Within r2SCAN+rVV10, amorphous Te-Si (44 at.% Si, balance Te) (remark: a learned potential made the glass) is found to have a material density of 4.153 g/cc, an elastic modulus of 23.4 GPa, an average atomic coordination of 2.89, an average bond length d<sub>avg</sub> of 2.499 Å and a ΔE<sub>f</sub> of 0.0439 eV atom⁻¹.
amorphous Si oxynitride with 34% N was studied in r2SCAN+rVV10 (remark: a learned potential made the glass), where its material density equals 2.489 g/cc, its elastic modulus equals 116 GPa, its average cation coordination equals 3.98, its average bond length d<sub>avg</sub> equals 1.671 Å and its ΔE<sub>f</sub> equals -2.20 eV atom⁻¹.